Relaxed structures from a DFT study of an adatom of Cs on free-standing monolayer h-BN

They can include metastable forms and reference structures, such as a clean host or a free molecule. Learned potentials proposed many of the starting structures, and made any amorphous part.

A slab (B81CsN81, charge -1), relaxed in rev-vdW-DF2:
163
Lattice="22.5838 0 0 -11.2919 19.5581 0 0 0 16" pbc="T T F"
B 2.504 0.004 6.172
B 5.011 0.003 6.199
B 7.52 0.003 6.228
B 10.03 0.003 6.247
B 15.05 0.003 6.244
B 17.559 0.003 6.216
B 20.066 0.004 6.182
B 22.577 0.005 6.151
N -0.007 1.452 6.156
N 2.503 1.452 6.169
N 5.012 1.452 6.199
N 7.521 1.452 6.229
N 15.049 1.452 6.248
N 17.559 1.452 6.219
N 20.068 1.452 6.181
B 1.248 2.176 6.169
B 3.757 2.176 6.19
B 6.266 2.176 6.22
B 8.775 2.176 6.246
B 16.305 2.176 6.24
B 18.814 2.176 6.207
B 21.322 2.176 6.175
N -1.261 3.625 6.189
N 1.248 3.625 6.182
N 3.757 3.625 6.2
N 6.267 3.625 6.229
N 18.813 3.625 6.218
B -0.007 4.348 6.195
B 2.502 4.349 6.2
B 5.011 4.349 6.222
B 7.521 4.349 6.25
B 17.559 4.349 6.243
B 20.068 4.349 6.213
N -2.516 5.798 6.229
N -0.007 5.798 6.213
N 2.503 5.798 6.217
N 5.012 5.799 6.237
B -1.261 6.522 6.229
B 1.248 6.522 6.223
B 3.757 6.522 6.234
N -1.261 7.971 6.244
N 1.248 7.972 6.238
N 3.757 7.972 6.249
B -0.007 8.695 6.246
B 2.502 8.696 6.249
N -7.535 14.491 6.24
N -5.026 14.491 6.25
N 7.522 14.491 6.243
N 10.031 14.491 6.233
N 12.54 14.491 6.231
B -6.281 15.216 6.236
B -3.772 15.216 6.248
B 6.268 15.216 6.243
B 8.776 15.215 6.225
B 11.285 15.214 6.22
B 13.794 15.215 6.221
N -8.789 16.664 6.189
N -6.28 16.664 6.216
N -3.771 16.664 6.237
N -1.261 16.664 6.25
N 3.758 16.664 6.248
N 6.267 16.664 6.226
N 8.776 16.664 6.196
N 11.285 16.664 6.19
B -7.535 17.389 6.196
B -5.027 17.389 6.223
B -2.517 17.388 6.242
B 5.013 17.389 6.236
B 7.521 17.389 6.206
B 10.029 17.387 6.173
B 12.542 17.387 6.171
N -10.044 18.837 6.164
N -7.535 18.837 6.182
N -5.025 18.837 6.214
N -2.516 18.837 6.238
N 2.503 18.837 6.25
N 5.012 18.837 6.23
N 7.521 18.837 6.195
N 10.031 18.837 6.17
B 12.54 0.003 6.254
N 10.031 1.452 6.251
N 12.54 1.452 6.259
B 11.285 2.176 6.261
B 13.795 2.176 6.26
N 8.776 3.625 6.255
N 11.285 3.625 6.271
N 13.795 3.625 6.27
N 16.304 3.625 6.25
B 10.03 4.35 6.271
B 12.54 4.35 6.278
B 15.05 4.349 6.268
N 7.521 5.799 6.262
N 10.03 5.799 6.283
N 12.54 5.799 6.29
N 15.049 5.799 6.28
N 17.559 5.799 6.256
B 6.266 6.523 6.257
B 8.775 6.523 6.279
B 11.285 6.523 6.293
B 13.795 6.523 6.291
B 16.305 6.523 6.275
B 18.814 6.522 6.25
N -3.77 7.972 6.262
N 6.266 7.972 6.268
N 8.776 7.972 6.288
N 11.285 7.972 6.3
N 13.795 7.972 6.299
N 16.304 7.972 6.284
B -2.516 8.696 6.257
B 5.012 8.696 6.263
B 7.521 8.697 6.282
B 10.03 8.697 6.297
B 12.54 8.697 6.301
B 15.049 8.697 6.294
B 17.559 8.696 6.277
N -5.025 10.145 6.279
N -2.516 10.145 6.264
N -0.007 10.145 6.256
N 2.503 10.145 6.258
N 5.012 10.145 6.27
N 7.521 10.145 6.284
N 10.031 10.145 6.295
N 12.54 10.145 6.298
N 15.049 10.145 6.292
B -3.771 10.869 6.271
B -1.261 10.869 6.261
B 1.248 10.869 6.259
B 3.758 10.869 6.266
B 6.267 10.87 6.276
B 8.776 10.87 6.286
B 11.285 10.871 6.292
B 13.794 10.87 6.291
B 16.304 10.87 6.283
N -6.28 12.318 6.272
N -3.771 12.318 6.267
N -1.261 12.318 6.262
N 1.248 12.318 6.262
N 3.757 12.318 6.266
N 6.267 12.318 6.27
N 8.776 12.318 6.273
N 11.285 12.318 6.274
N 13.794 12.318 6.274
B -5.026 13.043 6.264
B -2.516 13.043 6.262
B -0.007 13.042 6.261
B 2.503 13.043 6.263
B 5.013 13.043 6.265
B 7.522 13.043 6.264
B 10.031 13.043 6.262
B 12.54 13.043 6.262
B 15.048 13.043 6.264
N -2.516 14.491 6.256
N -0.007 14.491 6.259
N 2.503 14.491 6.259
N 5.012 14.491 6.255
B -1.262 15.215 6.255
B 1.248 15.215 6.258
B 3.758 15.216 6.255
N 1.248 16.664 6.254
B -0.007 17.388 6.252
B 2.504 17.388 6.251
N -0.007 18.837 6.251
Cs 11.217 18.162 9.849
